| Compound | Symmetry | Case | Theory | Theoretical smallest direct gap [eV] |
|---|---|---|---|---|
| AgK2SbBr6 | #225 | under 2 GPa | HSE06@PBE | 2.688 |
| Cu3TeS3Cl | #160 | ε_biax = -1.6% in the (0001) plane | HSE | 1.972 |